LAK on r²SCAN geometries run on amorphous InGaZnO4 of low density (4.75 g/cm³), O atom (bonded to 2 In and 1 Zn at 1.94 to 2.11 Å), defect-free, quenched sample 6 (remark: such values missed their lab check; a learned potential made the glass) finished: quadrupole coupling C_Q of ¹⁷O = 5.17 MHz
r2SCAN meta-GGA run on amorphous Ga2O3, O atom (neighbours Ga at 1.89 Å (which has 5 O), Ga at 1.89 Å (3 O), Ga at 1.92 Å (6 O); 2.79 Å from the defect) at interstitial H (charge -1; as H on metal; nearest metals Ga at 1.6 Å, Ga at 2.4 Å, Ga at 2.6 Å, Ga at 2.9 Å and Ga at 2.9 Å) (remark: such values missed their lab check; a learned potential made the glass; the structure isn't a minimum in HSE06; usually not the lowest form at this charge) finished: quadrupole coupling C_Q of ¹⁷O = 5.51 MHz, field-gradient asymmetry η = 0.51
HSE06 on r²SCAN geometries run on amorphous phase of In-Ga-Zn-O with 4:1:1 cation stoichiometry, O atom (bonded to 2 In, 1 Ga and 1 Zn; 2.79 Å from the defect) at an O vacancy holding one H (charge -1; as H on metal; the missing O was bonded to 4 In; nearest metals Ga at 1.7 Å, In at 1.7 Å, In at 1.8 Å, In at 3.2 Å and Zn at 3.6 Å) (remark: such values missed their lab check; a learned potential made the glass; it may ionize in a larger cell; metals trap two of the electrons, and in HSE06 such forms are almost never as stable as charge +1) finished: quadrupole coupling C_Q of ¹⁷O = -1.56 MHz
r2SCAN meta-GGA run on amorphous Ga-Zn-O with Ga:Zn = 1:1, O atom (bonded to 2 Ga and 1 Zn; 3.62 Å from the defect) at an O vacancy (charge +2; the missing O was bonded to 2 Ga and 2 Zn; nearest metals Ga at 2.5 Å, Zn at 2.6 Å, Zn at 3.0 Å, Ga at 3.1 Å and Zn at 3.1 Å) (remark: such values missed their lab check; a learned potential made the glass) finished: quadrupole coupling C_Q of ¹⁷O = 6.88 MHz, field-gradient asymmetry η = 0.48
r2SCAN meta-GGA run on amorphous In-Ga-Zn oxide (In:Ga:Zn = 2:2:1), O atom (bonded to 1 In and 2 Ga; 3.80 Å from the defect) at interstitial H (charge +1; as a hydroxyl; nearest metals Zn at 2.4 Å, Zn at 2.6 Å, In at 2.7 Å, In at 2.7 Å and In at 2.8 Å) (remark: such values missed their lab check; a learned potential made the glass) finished: quadrupole coupling C_Q of ¹⁷O = 5.17 MHz, field-gradient asymmetry η = 0.17
r2SCAN meta-GGA run on amorphous Ga-Zn-O with Ga:Zn = 1:5, O atom (bonded to 4 Zn; 3.44 Å from the defect) at an O vacancy (charge 0; the missing O was bonded to 1 Ga and 2 Zn; nearest metals Ga at 1.6 Å, Zn at 1.7 Å, Zn at 2.4 Å, Zn at 2.8 Å and Zn at 2.8 Å) (remark: such values missed their lab check; a learned potential made the glass) finished: quadrupole coupling C_Q of ¹⁷O = -2.28 MHz, field-gradient asymmetry η = 0.61
r2SCAN meta-GGA run on amorphous In-Zn oxide (In:Zn = 1:3), O atom (bonded to 2 In and 2 Zn; 3.87 Å from the defect) at interstitial H (charge +1; as a hydroxyl; nearest metals Zn at 2.3 Å, Zn at 2.3 Å, Zn at 2.5 Å, Zn at 2.5 Å and In at 2.6 Å) (remark: such values missed their lab check; a learned potential made the glass) finished: quadrupole coupling C_Q of ¹⁷O = 2.55 MHz, field-gradient asymmetry η = 0.68
LAK on r²SCAN geometries run on amorphous phase of In-Ga-Zn-O with 3:1:2 cation stoichiometry, O atom (bonded to 3 In at 2.03 to 2.10 Å), undefected host, quenched structure no. 5 (remark: such values missed their lab check; a learned potential made the glass) finished: quadrupole coupling C_Q of ¹⁷O = 4.99 MHz